First-principles data

## Mg2Cu3Au (R-3m)
r2SCAN+D4 results
density of states within about 0.2 eV of the Fermi level: 0.405 states/eV per atom

## hexagonal hafnium diboride
DFT (PBE) results
density of states within about 0.2 eV of the Fermi level: 0.101 states/eV per atom

## Nb2V2CN3 (Cm), -3% uniaxial strain along [001]
DFT (PBEsol) results
density of states within about 0.2 eV of the Fermi level: 0.456 states/eV per atom

## Ti2CSi (R-3m), +1.5% biaxial strain in the (10-10) plane
DFT (PBEsol) results
density of states within about 0.2 eV of the Fermi level: 0.501 states/eV per atom
mean Fermi velocity: 3.848 10⁵ m/s
energy relative to the unstrained cell: 6.133 meV/atom
mean in-plane stress, positive in tension: 4.899 GPa

## SnZrGe2 (P-4m2)
r2SCAN+SOC results
remark: doubtful
density of states within about 0.2 eV of the Fermi level: 0.132 states/eV per atom

## PdAuPb4 (I422), +1.2% biaxial strain in the (001) plane
r2SCAN meta-GGA results
density of states within about 0.2 eV of the Fermi level: 0.434 states/eV per atom
mean in-plane stress, positive in tension: 0.871 GPa

## TiMo3N4 (P2/m), -0.8% biaxial strain in the (001) plane
DFT (PBEsol) results
density of states within about 0.2 eV of the Fermi level: 0.402 states/eV per atom
energy relative to the unstrained cell: 3.023 meV/atom
mean in-plane stress, positive in tension: -5.944 GPa

## GeSi3C3Sn (P3m1), at 6 GPa
DFT (PBE) results
density of states within about 0.2 eV of the Fermi level: 0.220 states/eV per atom